{"compound": "P-3m1 MgO2H2(0001) grown on Fd-3m Ge(110), coincidence cell 2", "method": "r2SCAN+rVV10 with HSE06 band edges", "hole barrier from the film into the substrate [eV]": -1.24, "electron barrier from the substrate into the film [eV]": 4.63}
{"compound": "Fm-3m MgS(100)/Pbca ZnAs(100) stack", "method": "r2SCAN+rVV10", "work of separation [J m⁻²]": 0.462, "minimum distance across the interface d_min [Å]": 2.45, "interface dipole potential [eV]": -0.800}
{"compound": "Fm-3m SrF2(110)/P-4m2 InGaP2(100) [zincblende (110)] stack", "method": "r2SCAN+rVV10", "work of separation [J m⁻²]": 0.753, "minimum distance across the interface d_min [Å]": 2.28, "interface dipole potential [eV]": -2.19}
{"compound": "Fm-3m NaF(100)/P4/nmm BaHI(001) stack", "method": "r2SCAN+rVV10", "work of separation [J m⁻²]": 0.156, "minimum distance across the interface d_min [Å]": 3.27, "interface dipole potential [eV]": -0.0325}
{"compound": "Ca2CdO12Ti2ZnZr2", "space_group": "P42, #77", "method": "MS2", "computed bandgap [eV]": 3.06}
{"compound": "CuZr5Te4", "space_group": "P-6m2", "method": "r2SCAN+rVV10", "formation enthalpy [eV/atom]": -0.76}
{"compound": "AlP0.8125Sb0.1875/AlP on AlP0.8125Sb0.1875(110)", "method": "HSE06 + spin-orbit coupling", "electron barrier from the first layer into the second layer [eV]": -0.0147, "hole barrier from the first layer into the second layer [eV]": 0.522, "computed band gap of the first layer [eV]": 1.60, "computed band gap of the second layer [eV]": 2.11}
{"compound": "P63/mmc Ru(0001)/I41/a BaWO4(101) stack", "method": "r2SCAN+rVV10", "minimum distance across the interface d_min [Å]": 2.28, "interface dipole potential [eV]": 3.07}
{"compound": "InOSc3", "space_group": "P63/mmc, #194", "method": "r²SCAN", "cell volume per atom [Å³ per atom]": 18.0}
{"compound": "Fm-3m KCl(100)/P-3m1 La2O2S(01-11) stack", "method": "r2SCAN+rVV10", "work of separation [J m⁻²]": 0.280, "minimum distance across the interface d_min [Å]": 2.73, "interface dipole potential [eV]": -0.510}
{"compound": "Fm-3m TbAs(100)/Fm-3m CaS(100) stack, coincidence cell 2", "method": "r2SCAN+rVV10", "remark": "this method failed a lab check: work of separation", "work of separation [J m⁻²]": 0.459}
{"compound": "Fm-3m LiF(100)/I4/mmm BaO2(001) stack, coincidence cell 2", "method": "r2SCAN+rVV10", "work of separation [J m⁻²]": 0.401, "minimum distance across the interface d_min [Å]": 2.63, "interface dipole potential [eV]": -0.597}